rubidium chloride (RbCl2) (C2/m) was studied in DFT-HSE06, where its formation energy equals -1.40 eV per atom.
Within PET-OMAD-S (machine-learned potential), Cr3Si-type Ti3Pt (+1% (111) biaxial strain) is found to have a strain energy per atom of 2.522 meV per atom and a direction-averaged in-plane stress σip (positive for tension) of 2.591 GPa.